{"compound": "aminated m-HfO2(001) surface, with 3.8 nm⁻² bridging NH2 and 3.8 nm⁻² bridging OH", "system": "recoil ejection of O from the surface, O atom 2.63 Å below the topmost atom, with 3 O-Hf bonds to the surface, recoil along the outward surface normal, 1.06 nm² cell, 0 K", "method": "RPBE on r2SCAN geometries", "remark": "not checked against measurements", "unrelaxed removal energy of neutral O (all atoms fixed) [eV]": 9.06}
{"compound": "clean Si(100)-p(2×2) buckled-dimer surface after addition of 13.5 H atoms per nm²", "system": "recoil ejection of H from the surface, H knocked outward at 0° to the surface normal, no atom higher, 1 H-Si bond to the substrate, 1.18 nm² supercell at 0 K", "method": "PBEsol on r2SCAN geometries", "remark": "the same calculation in r2SCAN missed its lab check on differences between elements' cohesive energies", "unrelaxed removal energy of neutral H (all atoms fixed) [eV]": 3.85}